Within DD-RSH-CAM, HfN2Zn (I41/amd, No. 141) is found to have a calculated Eg^dir of 2.794 eV.

O3PdSr (C2/m, No. 12) was studied in HSE06, where its calculated Eg^dir equals 3.440 eV.